r2SCAN+rVV10 run on α-cristobalite SiO2(101) with 4.9 single silanols per nm², reaction O-Ge(OMe)3* + H2O → O-Ge(OH)(OMe)2* + MeOH (co-reactant's ligand exchange; following O-H* + Ge(OMe)4 → O-Ge(OMe)3* + MeOH; the grafted Ge is bonded to one O of the surface), 1.63 nm² cell finished: outward dipole moment change Δμ per cell after the reaction step, relative to the surface before it, excluding any gas-phase product = -0.04 e Å
r2SCAN+rVV10 run on H-terminated Ge(111) (one H per surface Ge atom), etch step (*Ge)GeCl3 → *GeCl + GeCl2(g) (GeCl2 leaving; once the site has reacted with 2 HCl), in-plane cell area of 1.25 nm² (remark: may include the relief of strain in an etched pit) finished: outward surface dipole change per cell from before to after the step, with any gas-phase product removed = 0.32 e Å
r2SCAN+rVV10 run on H-terminated Si(111) (one H per surface Si atom), etch step (*Si)GeH2(OH) + HF(g) + H2O(g) → *SiH + GeH2F(OH)(g) + H2O(g) (HF breaking the last Ge-Si back bond, with H2O as the proton's relay), in-plane cell area of 1.15 nm² (remark: the reference surface relaxed to a lower form; the saddle covers only part of the step) finished: change in outward dipole moment per cell from the initial surface to the transition state = 0.60 e Å, Hirshfeld partial charge on the reacting silicon in the transition state = -0.14 e, Hirshfeld partial charge on the reacting germanium in the transition state = 0.46 e, Hirshfeld partial charge on the reacting fluorine in the transition state = -0.18 e, Hirshfeld partial charge on the reacting oxygen in the transition state = -0.09 e
r2SCAN+rVV10 run on (1̄11) surface of monoclinic HfO₂, hydroxylated with 2.3 terminal and 2.3 bridging OH per nm², reaction O-H* + GeI4 → O-GeI3* + HI (first ligand exchange), simulation cell of area 1.31 nm² finished: outward dipole moment change Δμ per cell after the reaction step, relative to the surface before it, excluding any gas-phase product = 0.03 e Å